{"compound": "α-stannous oxide", "system": "complex formed by a nitrogen substitutional on oxygen and an oxygen-site vacancy, defect charge of +1", "method": "r2SCAN", "average net Bader charge of 2 tin atoms at a distance of 5.6 Å from the defect centre [e]": 1.31}